Computed values

Compound  Case  Method  Remark  Result
non-crystalline In–Ga–Zn oxide with [In]:[Ga]:[Zn] = 5:1:3  O atom (bonded to 4 In; 3.06 Å from the defect) at an O vacancy holding two H (charge 0; as two H on metals; the missing O was bonded to 3 In and 1 Ga; nearest metals Ga at 1.9 Å, In at 2.3 Å, In at 2.3 Å, In at 2.4 Å and In at 3.5 Å)  LAK on r2SCAN geometries  such values missed their lab check; a learned potential made the glass  ¹⁷O quadrupole coupling C_Q (eQV_zz/h) -2.01 MHz
non-crystalline In–Ga–Zn oxide with [In]:[Ga]:[Zn] = 1:3:2  O atom (bonded to 1 In and 2 Ga; 3.16 Å from the defect) at interstitial H (charge +1; as a hydroxyl; nearest metals Ga at 2.3 Å, Zn at 2.4 Å, Zn at 2.7 Å, Zn at 2.7 Å and Ga at 3.2 Å)  LAK on r2SCAN geometries  such values missed their lab check; a learned potential made the glass  ¹⁷O quadrupole coupling C_Q (eQV_zz/h) 4.47 MHz
amorphous InGaZnO4 (cooled at 3 K/ps)  O atom (bonded to 1 In and 3 Zn at 1.93 to 2.15 Å), defect-free, quenched sample 5  LAK on r2SCAN geometries  such values missed their lab check; a learned potential made the glass  ¹⁷O quadrupole coupling C_Q (eQV_zz/h) -2.80 MHz
non-crystalline In–Ga–Zn oxide with [In]:[Ga]:[Zn] = 3:1:1  O atom (bonded to 2 In and 1 Zn at 1.92 to 2.15 Å), defect-free quenched configuration #1  HSE06 on r2SCAN geometries  such values missed their lab check; a learned potential made the glass  ¹⁷O quadrupole coupling C_Q (eQV_zz/h) 5.23 MHz
a-Ga₂O₃  O atom (bonded to 3 Ga; 2.47 Å from the defect) at an O vacancy (charge +2; the missing O was bonded to 3 Ga; nearest metals Ga at 1.8 Å, Ga at 2.2 Å, Ga at 2.4 Å, Ga at 2.4 Å and Ga at 3.2 Å)  HSE06 on r2SCAN geometries  such values missed their lab check; a learned potential made the glass; includes a lasting rearrangement of the glass  ¹⁷O quadrupole coupling C_Q (eQV_zz/h) 5.74 MHz
non-crystalline In–Ga–Zn oxide with [In]:[Ga]:[Zn] = 2:1:3  O atom (bonded to 2 In and 2 Zn; 3.38 Å from the defect) at an O vacancy (charge 0; the missing O was bonded to 2 In and 2 Zn; nearest metals Zn at 1.6 Å, In at 1.7 Å, In at 2.4 Å, Zn at 2.4 Å and Zn at 3.7 Å)  r²SCAN  such values missed their lab check; a learned potential made the glass  ¹⁷O quadrupole coupling C_Q (eQV_zz/h) -1.05 MHz; ηQ 0.63
non-crystalline In–Ga–Zn oxide with [In]:[Ga]:[Zn] = 3:1:2  O atom (bonded to 2 In and 1 Ga; 3.13 Å from the defect) at an O vacancy holding one H (charge +1; as H on metal; the missing O was bonded to 2 In and 2 Zn; nearest metals Zn at 1.8 Å, In at 2.1 Å, In at 2.5 Å, Zn at 2.6 Å and In at 3.1 Å)  LAK on r2SCAN geometries  such values missed their lab check; a learned potential made the glass  ¹⁷O quadrupole coupling C_Q (eQV_zz/h) 5.00 MHz
amorphous ternary oxide containing indium and zinc in a mole ratio of 1 to 5  O atom (bonded to 2 In and 2 Zn; 2.74 Å from the defect) at an O vacancy (charge +2; the missing O was bonded to 3 In and 2 Zn; nearest metals In at 2.5 Å, In at 2.5 Å, Zn at 2.5 Å, In at 2.6 Å and Zn at 2.7 Å)  HSE06 on r2SCAN geometries  such values missed their lab check; a learned potential made the glass  ¹⁷O quadrupole coupling C_Q (eQV_zz/h) 4.07 MHz
non-crystalline In–Ga–Zn oxide with [In]:[Ga]:[Zn] = 4:1:1  O atom (bonded to 3 In and 1 Ga; 3.82 Å from the defect) at an O vacancy (charge +2; the missing O was bonded to 3 In and 1 Zn; nearest metals In at 2.4 Å, In at 2.4 Å, In at 2.5 Å, Zn at 2.5 Å and Zn at 3.2 Å)  r²SCAN  such values missed their lab check; a learned potential made the glass  ¹⁷O quadrupole coupling C_Q (eQV_zz/h) 2.24 MHz; ηQ 0.20
amorphous ternary oxide containing indium and zinc in a mole ratio of 2 to 1  O atom (bonded to 4 In; 3.07 Å from the defect) at an O vacancy holding two H (charge 0; as two H on metals; the missing O was bonded to 4 In; nearest metals In at 2.1 Å, In at 2.2 Å, In at 2.7 Å, In at 3.0 Å and In at 3.5 Å)  LAK on r2SCAN geometries  such values missed their lab check; a learned potential made the glass; the structure isn't a minimum in HSE06  ¹⁷O quadrupole coupling C_Q (eQV_zz/h) -2.20 MHz
non-crystalline In–Ga–Zn oxide with [In]:[Ga]:[Zn] = 4:2:3  O atom (bonded to 2 In, 1 Ga and 1 Zn; 2.92 Å from the defect) at an O vacancy holding one H (charge -1; as H on metal; the missing O was bonded to 2 In and 2 Zn; nearest metals Zn at 1.8 Å, Zn at 1.9 Å, In at 2.1 Å, In at 2.5 Å and Zn at 3.6 Å)  LAK on r2SCAN geometries  such values missed their lab check; a learned potential made the glass; it may ionize in a larger cell; metals trap two of the electrons, and in HSE06 such forms are almost never as stable as charge +1  ¹⁷O quadrupole coupling C_Q (eQV_zz/h) -2.29 MHz
a-In₂O₃  O atom (bonded to 3 In at 2.04 to 2.21 Å), defect-free quenched configuration #4  LAK on r2SCAN geometries  such values missed their lab check; a learned potential made the glass  ¹⁷O quadrupole coupling C_Q (eQV_zz/h) -4.05 MHz
non-crystalline In–Ga–Zn oxide with [In]:[Ga]:[Zn] = 1:3:6  O atom (bonded to 1 Ga and 2 Zn at 1.80 to 1.90 Å), defect-free quenched configuration #3  HSE06 on r2SCAN geometries  such values missed their lab check; a learned potential made the glass  ¹⁷O quadrupole coupling C_Q (eQV_zz/h) 4.16 MHz
amorphous Ga-Zn oxide (Ga:Zn = 5:1)  O atom (bonded to 3 Ga; 2.92 Å from the defect) at an O vacancy holding one H (charge +1; as H on metal; the missing O was bonded to 3 Ga; nearest metals Ga at 1.8 Å, Ga at 2.2 Å, Ga at 2.4 Å, Ga at 3.3 Å and Ga at 3.5 Å)  r²SCAN  such values missed their lab check; a learned potential made the glass  ¹⁷O quadrupole coupling C_Q (eQV_zz/h) 5.03 MHz; ηQ 0.61
amorphous ternary oxide containing gallium and zinc in a mole ratio of 1 to 2  O atom (bonded to 2 Ga and 1 Zn; 3.84 Å from the defect) at interstitial H (charge -1; as H on metal; nearest metals Zn at 1.6 Å, Zn at 1.8 Å, Zn at 2.8 Å, Zn at 3.2 Å and Ga at 3.3 Å)  r²SCAN  such values missed their lab check; a learned potential made the glass; usually not the lowest form at this charge; includes a lasting rearrangement of the glass  ¹⁷O quadrupole coupling C_Q (eQV_zz/h) 6.17 MHz; ηQ 0.34
amorphous ternary oxide containing indium and zinc in a mole ratio of 1 to 1  O atom (bonded to 1 In and 3 Zn; 3.92 Å from the defect) at interstitial H (charge +1; as a hydroxyl; nearest metals In at 2.3 Å, Zn at 2.5 Å, In at 2.6 Å, In at 2.6 Å and In at 2.9 Å)  LAK on r2SCAN geometries  such values missed their lab check; a learned potential made the glass  ¹⁷O quadrupole coupling C_Q (eQV_zz/h) -1.08 MHz
amorphous ternary oxide containing indium and gallium in a mole ratio of 1 to 1  O atom (bonded to 1 In and 2 Ga; 2.78 Å from the defect) at interstitial H (charge -1; as a hydroxyl; nearest metals Ga at 2.3 Å, In at 2.5 Å, In at 2.8 Å, In at 3.1 Å and In at 3.4 Å)  HSE06 on r2SCAN geometries  such values missed their lab check; a learned potential made the glass; metals trap two of the electrons, and in HSE06 such forms are almost never as stable as charge +1; includes a lasting rearrangement of the glass  ¹⁷O quadrupole coupling C_Q (eQV_zz/h) 5.05 MHz
amorphous In-Ga-Zn oxide (In:Ga:Zn = 1:1:2)  O atom (bonded to 2 In and 2 Zn; 3.28 Å from the defect) at an O vacancy (charge 0; the missing O was bonded to 1 Ga and 2 Zn; nearest metals Ga at 1.5 Å, Zn at 1.6 Å, Zn at 2.0 Å, Zn at 3.5 Å and Zn at 3.6 Å)  r²SCAN  such values missed their lab check; a learned potential made the glass; the sign means little, as η is near 1  ¹⁷O quadrupole coupling C_Q (eQV_zz/h) 2.13 MHz; ηQ 0.99
amorphous In-Ga oxide (In:Ga = 2:1)  O atom (bonded to 3 In and 1 Ga at 1.83 to 2.45 Å), defect-free, quenched sample 1  r²SCAN  such values missed their lab check; a learned potential made the glass  ¹⁷O quadrupole coupling C_Q (eQV_zz/h) 3.04 MHz; ηQ 0.68
amorphous In-Ga oxide (In:Ga = 1:2)  O atom (bonded to 1 In and 2 Ga; 3.78 Å from the defect) at interstitial H (charge -1; as a hydroxyl; nearest metals In at 2.6 Å, In at 2.8 Å, Ga at 2.9 Å, Ga at 3.0 Å and Ga at 3.4 Å)  HSE06 on r2SCAN geometries  such values missed their lab check; a learned potential made the glass; metals trap two of the electrons, and in HSE06 such forms are almost never as stable as charge +1  ¹⁷O quadrupole coupling C_Q (eQV_zz/h) 3.28 MHz
amorphous ternary oxide containing indium and gallium in a mole ratio of 1 to 5  O atom (neighbours Ga at 1.89 Å (which has 5 O), In at 2.11 Å (6 O), In at 2.14 Å (5 O); 2.81 Å from the defect) at an O vacancy holding one H (charge -1; as H on metal; the missing O was bonded to 1 In and 2 Ga; nearest metals Ga at 1.9 Å, In at 2.0 Å, Ga at 2.4 Å, Ga at 3.4 Å and Ga at 3.6 Å)  r²SCAN  such values missed their lab check; a learned potential made the glass; metals trap two of the electrons, and in HSE06 such forms are almost never as stable as charge +1  ¹⁷O quadrupole coupling C_Q (eQV_zz/h) 3.27 MHz; ηQ 0.56
amorphous ternary oxide containing indium and zinc in a mole ratio of 1 to 3  O atom (bonded to 3 In and 1 Zn; to 3 In and 2 Zn without the defect; 2.98 Å from the defect) at interstitial H (charge -1; as H on metal; nearest metals Zn at 1.7 Å, Zn at 1.7 Å, Zn at 2.9 Å, In at 2.9 Å and Zn at 3.1 Å)  r²SCAN  such values missed their lab check; a learned potential made the glass; usually not the lowest form at this charge  ¹⁷O quadrupole coupling C_Q (eQV_zz/h) 1.51 MHz; ηQ 0.84
amorphous In-Ga-Zn oxide (In:Ga:Zn = 2:1:2)  O atom (bonded to 3 In and 1 Ga; 2.56 Å from the defect) at an O vacancy holding one H (charge +1; as H on metal; the missing O was bonded to 3 In and 1 Ga; nearest metals Ga at 1.9 Å, In at 2.2 Å, In at 2.4 Å, In at 2.5 Å and Ga at 3.4 Å)  HSE06 on r2SCAN geometries  such values missed their lab check; a learned potential made the glass  ¹⁷O quadrupole coupling C_Q (eQV_zz/h) -2.12 MHz
non-crystalline In–Ga–Zn oxide with [In]:[Ga]:[Zn] = 10:1:1  O atom (bonded to 4 In; 2.68 Å from the defect) at an O vacancy holding one H (charge -1; as H on metal; the missing O was bonded to 4 In; nearest metals In at 1.7 Å, In at 1.9 Å, In at 2.2 Å, In at 3.1 Å and In at 3.7 Å)  r²SCAN  such values missed their lab check; a learned potential made the glass; it may ionize in a larger cell; metals trap two of the electrons, and in HSE06 such forms are almost never as stable as charge +1  ¹⁷O quadrupole coupling C_Q (eQV_zz/h) 1.48 MHz; ηQ 0.54